Formula & Space group & Functional & Result \\
\hline
intermetallic Nb6W & C2/m, no. 12 & GFN1-xTB (tight binding) & shear modulus (Hill average) 47.43 GPa; Young's modulus (Hill average) 124.2 GPa; Poisson's ratio (Hill average) 0.309; longitudinal speed of sound in a polycrystal 4.244 km/s; transverse speed of sound in a polycrystal 2.231 km/s; elastic Debye temperature 281.1 K \\
MgBe4S2Se3 & Imm2, no. 44 & PBEsol & shear modulus (Hill average) 37.99 GPa; Young's modulus (Hill average) 97.94 GPa; Poisson's ratio (Hill average) 0.289; longitudinal speed of sound in a polycrystal 6.074 km/s; transverse speed of sound in a polycrystal 3.308 km/s \\
IrRh2P3I5Cl & Cm & rVV10 & shear modulus (Hill average) 16.88 GPa; Young's modulus (Hill average) 44.56 GPa; highest zone-centre vibration of the computed cell 392.3 cm⁻¹; energy of mixing from Rh3P3I5Cl and Ir3P3I5Cl in the P31m structure -2.130 meV/atom; Poisson's ratio (Hill average) 0.320 \\
SrAgLaIn & P4mm & PET-MAD-S 1.6 (machine-learned potential) & shear modulus (Hill average) 16.39 GPa; Young's modulus (Hill average) 42.86 GPa; elastic constant C11 48.05 GPa; elastic constant C12 25.33 GPa; elastic constant C13 32.96 GPa; elastic constant C33 61.48 GPa \\
CsGeSbBr6 & P312, no. 149 & MACE-MPA-0 (machine-learned potential) & shear modulus (Hill average) 4.15 GPa; Young's modulus (Hill average) 11.04 GPa; elastic constant C11 17.35 GPa; elastic constant C12 9.22 GPa; elastic constant C13 7.10 GPa; elastic constant C33 16.28 GPa \\
NaGeSb & P3m1, no. 156 & WC & shear modulus (Hill average) 17.96 GPa; Young's modulus (Hill average) 44.96 GPa; elastic constant C11 73.70 GPa; elastic constant C12 18.26 GPa; elastic constant C13 15.90 GPa; elastic constant C33 37.84 GPa \\
cesium rubidium iridium selenide (CsRb2Ir3Se6) & Cm, no. 8 & MACE-MPA-0 (machine-learned potential) & shear modulus (Hill average) 28.35 GPa; Young's modulus (Hill average) 72.56 GPa; Poisson's ratio (Hill average) 0.280; longitudinal speed of sound in a polycrystal 3.546 km/s; transverse speed of sound in a polycrystal 1.961 km/s; elastic Debye temperature 221.2 K \\
CuHg2GaSe2S2 & P1, no. 1 & PET-OMAD-S (machine-learned potential) & shear modulus (Hill average) 20.61 GPa; Young's modulus (Hill average) 55.71 GPa; highest zone-centre vibration of the computed cell 323.9 cm⁻¹; energy of mixing from CuHg2GaSe4 and CuHg2GaS4 in the I-4 structure 2.201 meV/atom; Poisson's ratio (Hill average) 0.351; longitudinal speed of sound in a polycrystal 3.637 km/s \\